Computed values

HSE06 on r2SCAN geometries predicts that an O atom (bonded to 3 In and 1 Zn at 2.08 to 2.34 Å) in amorphous mixed oxide of indium, gallium and zinc in the atomic proportions 10:1:1 (quenched structure 3, no defects) (remark: such values missed their lab check; a learned potential made the glass) has a quadrupole coupling C_Q of ¹⁷O of 3.05 MHz.
r2SCAN+rVV10 gives the reaction PH2* + H* → PH* + H2(g) (elimination from an adsorbed fragment; the group's H leaves with the other site's H) at the two atoms of one dimer (Ge-PH2 and Ge-H) on otherwise hydrogen-covered silicon (001)-(2×1) surface (lateral cell area of 2.36 nm²) (remark: not checked against measurements; a spin crossing wasn't calculated; the path's product lies well above the lowest) a reverse barrier (from the adsorbed products) of 0.06 eV.
HISS gives O-site F in amorphous In-Ga mixed oxide ([In]:[Ga] = 3:1) (where the host O had bonds of 1.85 Å to Ga and 2.17, 2.31 and 2.32 Å to In, Fermi level at the bottom of the conduction band, with respect to 1/2 F$_2$ and 1/2 O$_2$) (remark: a learned potential made the glass; not checked against measurements; one site in one model; includes a lasting rearrangement of the glass) a formation energy (charge -1) of 2.38 eV.
ωB97M(2)//PBE0-D3(BJ) gives the gas-phase reaction IrBr2 → IrBr + Br (remark: not checked against measurements; spin-orbit coupling is treated only roughly) a bond dissociation enthalpy at 298 K of 341.2 kJ/mol.
PBEsol on rescaled r2SCAN geometries gives a freestanding 3.07 nm (111) film of Al$_3$Sc (Pm$\bar{3}$m) (13 atomic layers thick, top surface covered by an ordered hydrogen overlayer at 3.5 atoms nm⁻², T = 300 K, current ∥ [10$\bar{1}$]) (remark: not checked against measurements) a ballistic conductance per width of 14.8 G₀/nm, a ballistic conductance per cross-sectional area of 0.376 ×10¹⁵ S/m², a ratio to the bulk's ballistic conductance per area of 0.652, a ratio to the bulk's conductivity (at the same constant relaxation time) of 0.456 and a ratio to the clean film's ballistic conductance (along the same crystal direction) of 0.985.
r²SCAN predicts that an O atom (bonded to 2 In, 1 Ga and 1 Zn; 3.08 Å from the defect) at interstitial H (charge +1; as a hydroxyl; nearest metals Ga at 2.4 Å, Ga at 2.7 Å, In at 2.7 Å, Zn at 2.8 Å and Ga at 2.9 Å) in amorphous mixed oxide of indium, gallium and zinc in the atomic proportions 2:3:1 (remark: such values missed their lab check; a learned potential made the glass) has a quadrupole coupling C_Q of ¹⁷O of -3.32 MHz and a field-gradient asymmetry η of 0.38.
scalar-relativistic r2SCAN gives an isolated system of one neutral iridium atom and one neutral bismuth atom (lowest-lying state found, measured from the free-atom dissociation limit) (remark: not checked against measurements; lacks spin-orbit coupling, which matters here) an interaction energy (2 Å apart) of 0.349 eV, an interaction energy (2.2 Å apart) of -2.146 eV and an interaction energy (2.4 Å apart) of -2.729 eV.
HSE06 on r2SCAN geometries gives an O atom (bonded to 3 Ga at 1.84 to 1.94 Å) in amorphous InGaZnO4 of low density (5.24 g/cm³) (defect-free, quenched sample 2) (remark: such values missed their lab check; a learned potential made the glass) a quadrupole coupling C_Q of ¹⁷O of 4.25 MHz.
RPBE on rev-vdW-DF2 geometries predicts that one Ta atom on free-standing monolayer 1H-TaS2 with two S vacancies, one in each face and as close as they can be (remark: not checked against measurements) has a barrier to pass through the sheet from where it lands of 2.09 eV.
rev-vdW-DF2//r2SCAN+rVV10 predicts that the reaction HfCp(NMe2)3 → C11H22HfN3* + H* (by C-H scission; HfCp(NMe2)3 = (cyclopentadienyl)tris(dimethylamido)hafnium) at a full inhibitor layer of trimethoxy(propyl)silane (bound by Si(nPr)(OMe)3 → SiC5H13O2* + CH2O* + ½ H2; 2.0 per nm²) on clean W(110) surface (slab cell with a surface area of 1.48 nm²) (remark: not checked against measurements; a product has no bond to the surface, and might desorb; the inhibitors move aside, over an unknown barrier) has a reaction energy (from the separated reactants to the adsorbed products) of 0.16 eV.
PBEsol ΔSCF on r2SCAN geometries predicts that F on C's site next to a vacancy of C in 4H-SiC (P63mc) (4H polytype, charge -1, on the C site with 4 Si at 1.89 Å, atom: Si with 2 C at 2.19 to 2.20 Å, 3 Si at 2.31 to 2.44 Å and 1 F at 2.58 Å, 1.0 Å from the defect) (remark: such values missed their lab check; the frozen core may make Si's shifts 10 to 20% too large) has a core-level Si 2p binding-energy shift (relative to the same site in the perfect crystal) of -1.30 eV and a core-level Si 2p binding-energy shift (relative to the mean over Si's sites in the perfect crystal) of -1.28 eV.
r²SCAN gives an Ar$_{\mathrm{i}}$ center in hexagonal La$_2$O$_3$ (P$\bar{3}$m1) (in the lowest-lying minimum on its diffusion path) (remark: a rival form or path lies close; not checked against measurements) a lowest principal value of the elastic dipole (positive if it expands the crystal) (charge 0) of 6.3 eV, a middle principal value of the elastic dipole (positive if it expands the crystal) (charge 0) of 15.7 eV and a highest principal value of the elastic dipole (positive if it expands the crystal) (charge 0) of 15.7 eV.